Computed values

Compound; Space group; System; Theory; Remark; Result
GaAs (gallium monoarsenide); -; point defect O_As, q = -1, O relaxed off-site, no electron–phonon scattering, defect density 1e20 cm⁻³; HSE06 (partly with r2SCAN force constants) + T-matrix and Boltzmann transport; "the same calculation in r2SCAN missed its lab check on dopants that give free carriers; the defect's scattering is probably a little low; from a small supercell, whose images affect the defect strongly"; "drop in κ_lat at T = 300 K 67 %; defect-induced thermal resistivity at 300 K 43 m K/kW"
bixbyite indium sesquioxide; -; point defect Zn_In, indium site of C2 point symmetry, charge q = -1, scattering from mobile carriers omitted, [defect] = 1 × 10²⁶ m⁻³; r2SCAN + T-matrix and Boltzmann transport; "this method missed its lab check on dopants that give free carriers; the defect's scattering is probably a little low"; "drop in κ_lat at T = 300 K 4.3 %; defect-induced thermal resistivity at 300 K 3.4 m K/kW"
GaN (gallium mononitride); -; point defect F_N, direction-averaged, q = +2, n_def = 1e20 cm⁻³, carrier-phonon scattering not included; PBEsol (partly with r2SCAN force constants) + T-matrix and Boltzmann transport; "the same calculation in r2SCAN missed its lab check on dopants that give free carriers; the defect's scattering is probably a little low"; "drop in κ_lat at T = 300 K 50 %; defect-induced thermal resistivity at 300 K 4.4 m K/kW"
4H-SiC; P63mc; Al on Si's site, 4H polytype, hexagonal (h) Si site, charge -1, no free-carrier scattering, 1e20 defects/cm³, averaged over directions; PBEsol (partly with r2SCAN force constants) + T-matrix and Boltzmann transport; "the same calculation in r2SCAN missed its lab check on dopants that give free carriers; the defect's scattering is probably a little low"; "drop in κ_lat at T = 300 K 11 %; defect-induced thermal resistivity at 300 K 0.28 m K/kW"
cubic diamond (carbon); -; point defect H_i, 1 × 10²⁰ cm⁻³ neutral defects, each with 1 unpaired spin; r2SCAN + T-matrix and Boltzmann transport; "this method missed its lab check; leaves out scattering by the defect's spin or reorientation"; "drop in κ_lat at T = 300 K 48 %; defect-induced thermal resistivity at 300 K 0.40 m K/kW"
beta-trisilicon tetranitride; -; point defect Mg_i, direction-averaged, q = +2, n_def = 1e20 cm⁻³, carrier-phonon scattering not included; PBEsol (partly with r2SCAN force constants) + T-matrix and Boltzmann transport; "the same calculation in r2SCAN missed its lab check on dopants that give free carriers; the defect's scattering is probably a little low; this method makes the pure crystal's conductivity far too high; a defect's relative effect may be much too large; rough, as an atom is too loosely held to be harmonic"; drop in κ_lat at T = 300 K 28 %
wurtzite AlN; P63mc; As on N's site, charge +2, 2 unpaired electrons, no free-carrier scattering, 1e20 defects/cm³, averaged over directions; r2SCAN + T-matrix and Boltzmann transport; "this method missed its lab check on dopants that give free carriers; the defect's scattering is probably a little low; leaves out scattering by the defect's spin or reorientation; rough, as its electronic state depends on the k-points"; "drop in κ_lat at T = 300 K 75 %; defect-induced thermal resistivity at 300 K 8.9 m K/kW"
MgO (magnesium monoxide); -; point defect Rh_Mg, q = +1, defect density 1×10²⁰ cm⁻³, without phonon-carrier scattering; PBEsol (partly with r2SCAN force constants) + T-matrix and Boltzmann transport; "the same calculation in r2SCAN missed its lab check on dopants that give free carriers; the defect's scattering is probably a little low"; "drop in κ_lat at T = 300 K 23 %; defect-induced thermal resistivity at 300 K 5.5 m K/kW"